Simulation summary

Within HSE06 on r2SCAN geometries, V interstitial in a-SiO$_{2}$ (q = +1, E$_{F}$ = E$_{g}$/2 above the VBM, average of the lowest-energy sites of all cells) (remark: not checked against measurements; a learned potential made the glass) is found to have a solution energy relative to a free vanadium atom of -2.70 eV.

Within HSE06 ΔSCF on r2SCAN+rVV10 geometries, a surface O atom (bonded to H, and to F of the adsorbate; accepting an H bond from O, donating an H bond to O; 1.0 Å above the adsorbate-free surface's top heavy atom) beside reacted F2 (split into F (on Si) and FHO (with OH from the slab, with no bond to the surface)) on SiO$_{2}$(101) (α-cristobalite, single SiOH: 4.9 nm⁻²) (surface coverage 0.61 nm⁻²) (remark: its lab check passed, but had no case like this; other products may be lower; less sure, as electrons probably drifted into a level that the hole pulls down) is found to have an O 1s binding energy (referenced to the vacuum level of the adsorbate-free surface, calibrated to one measured line) of 540.85 eV and an O 1s BE shift from the substrate signal of 2.90 eV.

Within r²SCAN, the $\mathrm{Rh_{Hf}}$ defect in monoclinic HfO$_{2}$ in P2$_{1}$/c (N↑ − N↓ equivalent to 3 μB at q = +2 and 2 μB at q = +1) (remark: the same atoms are lower as another defect; the spin is unsure; one charge would lose its carrier to a band; from an extrapolated curve; such values missed their lab check) is found to have a Franck–Condon shift d$_{FC}$ in charge state +2, from the geometry of charge state +1 of 0.45 eV and an electron–phonon coupling strength (Huang–Rhys factor) in charge state +2, from the geometry of charge state +1 of 10.

Bis(cyclopentadienyl)dihydridomolybdenum adsorbed on a full inhibitor layer of bis(dimethylamino)dimethylsilane (bound by SiMe2(NMe2)2 + H* → SiC4H12N* + C2H7N; 1.8 per nm²), less one molecule per cell, on OH-terminated amorphous Al$_{2}$O$_{3}$ (7.2 OH nm⁻²) (surface cell area 1.11 nm²) was studied in transition-state theory on HSE06-D3(BJ)//r2SCAN+rVV10 (remark: not checked against measurements; one patch of a glass that a learned potential made; the slab has a lower form; with estimated vibrations), where its E$_{a}$(molecular desorption, 250 °C) in the Arrhenius rate law equals 1.13 eV, its log10 of the molecular desorption rate constant in s⁻¹ at 150 °C equals 3.5, its log10 of the molecular desorption rate constant in s⁻¹ at 250 °C equals 6.1 and its log10 of the molecular desorption rate constant in s⁻¹ at 350 °C equals 7.8.